Computed values

- Mo₃Nb₃Si₂ (space group R32): r2SCAN meta-GGA absorption of a small sphere in water (400 to 700 nm) 8.8 μm²/μm³, absorption of a small sphere in water (700 to 1350 nm) 3.4 μm²/μm³
- Ni₄CaB₄ (space group P4₂/n): r2SCAN meta-GGA absorption of a small sphere in water (400 to 700 nm) 21 μm²/μm³, absorption of a small sphere in water (700 to 1350 nm) 6.8 μm²/μm³
- HgYbF₄ (space group P4/mmm): r2SCAN meta-GGA absorption of a small sphere in water (400 to 700 nm) 2.2 μm²/μm³, absorption of a small sphere in water (700 to 1350 nm) 15 μm²/μm³
- Mo₁₃ScP₉ (space group P-6m2): r2SCAN meta-GGA absorption of a small sphere in water (400 to 700 nm) 12 μm²/μm³, absorption of a small sphere in water (700 to 1350 nm) 3.9 μm²/μm³
- In₅Zr (space group P4/mmm): r2SCAN meta-GGA absorption of a small sphere in water (400 to 700 nm) 6.6 μm²/μm³, absorption of a small sphere in water (700 to 1350 nm) 2.3 μm²/μm³
- Ti2CoRh (space group P4/mmm): r2SCAN meta-GGA absorption of a small sphere in water (400 to 700 nm) 9.4 μm²/μm³, absorption of a small sphere in water (700 to 1350 nm) 6.4 μm²/μm³
- ZnSc₂Se (space group Cmcm): r2SCAN meta-GGA absorption of a small sphere in water (400 to 700 nm) 28 μm²/μm³, absorption of a small sphere in water (700 to 1350 nm) 8.4 μm²/μm³
- AlCuLa (space group Pnma): r2SCAN meta-GGA absorption of a small sphere in water (400 to 700 nm) 15 μm²/μm³, absorption of a small sphere in water (700 to 1350 nm) 4.9 μm²/μm³
- ordered Mg₀.₅Zn₀.₅Au (space group P6₃/mmc): r2SCAN meta-GGA absorption of a small sphere in water (400 to 700 nm) 22 μm²/μm³, absorption of a small sphere in water (700 to 1350 nm) 3.1 μm²/μm³
- Ga₂Nb₅Ge (space group I4/mcm): r2SCAN meta-GGA absorption of a small sphere in water (400 to 700 nm) 12 μm²/μm³, absorption of a small sphere in water (700 to 1350 nm) 4.7 μm²/μm³
- Bi₃Sb (space group R3m): r2SCAN+rVV10 absorption of a small sphere in water (400 to 700 nm) 6.8 μm²/μm³, absorption of a small sphere in water (700 to 1350 nm) 2.0 μm²/μm³
- Ni₄BaAs₂ (space group Cmmm): r2SCAN meta-GGA absorption of a small sphere in water (400 to 700 nm) 24 μm²/μm³, absorption of a small sphere in water (700 to 1350 nm) 5.7 μm²/μm³
- InIrRhNb (space group I-4m2): r2SCAN meta-GGA absorption of a small sphere in water (400 to 700 nm) 7.6 μm²/μm³, absorption of a small sphere in water (700 to 1350 nm) 3.7 μm²/μm³
- AgCu₂Pd₅ (space group I4/mmm): r2SCAN meta-GGA absorption of a small sphere in water (400 to 700 nm) 20 μm²/μm³, absorption of a small sphere in water (700 to 1350 nm) 4.2 μm²/μm³
- Y₈BTe₄Se₃ (space group R-3m): r2SCAN+rVV10 absorption of a small sphere in water (400 to 700 nm) 20 μm²/μm³, absorption of a small sphere in water (700 to 1350 nm) 12 μm²/μm³
- LaCu2Zn4 (space group I4/mmm): r2SCAN meta-GGA absorption of a small sphere in water (400 to 700 nm) 13 μm²/μm³, absorption of a small sphere in water (700 to 1350 nm) 4.3 μm²/μm³
- Ti₃Si₂ (space group P4/mbm): r2SCAN meta-GGA absorption of a small sphere in water (400 to 700 nm) 14 μm²/μm³, absorption of a small sphere in water (700 to 1350 nm) 5.6 μm²/μm³
- AlAu₄Mg₂Ca (space group R-3m): r2SCAN meta-GGA absorption of a small sphere in water (400 to 700 nm) 14 μm²/μm³, absorption of a small sphere in water (700 to 1350 nm) 3.3 μm²/μm³
- NiAcSbH (space group P3m1): r2SCAN meta-GGA absorption of a small sphere in water (400 to 700 nm) 12 μm²/μm³, absorption of a small sphere in water (700 to 1350 nm) 13 μm²/μm³
- Ir₂Sr₂Si₂B (space group C2/m): r2SCAN meta-GGA absorption of a small sphere in water (400 to 700 nm) 16 μm²/μm³, absorption of a small sphere in water (700 to 1350 nm) 8.1 μm²/μm³
- AlZnScGe₂ (space group P3m1): r2SCAN meta-GGA absorption of a small sphere in water (400 to 700 nm) 9.3 μm²/μm³, absorption of a small sphere in water (700 to 1350 nm) 3.4 μm²/μm³
- Pb₄InAc₂Li₃ (space group P-4m2): r2SCAN meta-GGA absorption of a small sphere in water (400 to 700 nm) 11 μm²/μm³, absorption of a small sphere in water (700 to 1350 nm) 6.0 μm²/μm³
- Na₂RbTe₂ (space group P2₁/m): r2SCAN+rVV10 absorption of a small sphere in water (400 to 700 nm) 2.9 μm²/μm³, absorption of a small sphere in water (700 to 1350 nm) 9.2 μm²/μm³
- Zn₁₁PdSr (space group C2/m): r2SCAN meta-GGA absorption of a small sphere in water (400 to 700 nm) 13 μm²/μm³, absorption of a small sphere in water (700 to 1350 nm) 2.8 μm²/μm³